polar orthorhombic (Pca21) HfO2 with Lu on 6.25% of the cation sites and compensating vacancies on 1.56% of the O sites, (111) film at 0% biaxial strain, one quasi-random Hf30Lu2O63 cell, uniform polarization reversal with oxygen crossing the cation planes, through Pbcm by r²SCAN+rVV10 (remark: not checked against measurements) => energy barrier for polarization reversal 169.9 meV per formula unit, E_reversed − E_initial (dopants fixed in place) 2.5 meV per formula unit, Ps = ΔP/2 along the c axis 67.2 μC/cm2, out-of-plane Ps 39.1 μC/cm2
substitutional Si on an Al site with added H near the amorphous Al2O3/amorphous InGaZnO4 interface, a-Al2O3 side of interface 1, d = 0.9 Å by DFT-r2SCAN (remark: one site in one model; the passivant doesn't stay bonded at the defect; binding against interstitial H probably comes from the glass's unlike sites, not an attraction; not checked against measurements) => binding energy (positive if bound) relative to interstitial H 5.2 Å into the amorphous Al2O3, Fermi level at mid-gap of amorphous InGaZnO4 0.41 eV
amorphous 1:2:1 indium-gallium-zinc oxide, O atom (bonded to 1 In, 1 Ga and 1 Zn; 2.81 Å from the defect) at an O vacancy (charge 0; the missing O was bonded to 2 Ga and 1 Zn; nearest metals Ga at 1.6 Å, Ga at 1.9 Å, Zn at 2.6 Å, Ga at 3.0 Å and Ga at 3.1 Å) by HSE06 on r²SCAN geometries (remark: such values missed their lab check; a learned potential made the glass) => ¹⁷O quadrupole coupling constant (C_Q) 5.13 MHz
surface-fluorinated (-111)-oriented monoclinic HfO2 (fluorine areal density 18.3 nm⁻²), intact adsorbed NH3, at a coverage of 0.76/nm² by r²SCAN on r²SCAN+rVV10 geometries (remark: the surface is metastable, as it has a lower form; a bond of the surface opens) => adsorbate-induced vacuum level shift relative to the adsorbate-free surface -0.53 eV